Simulation summary

With OFR2, we obtain for BaAuSn [P-6m2, no. 187] a calculated E_gap of 0.0 eV.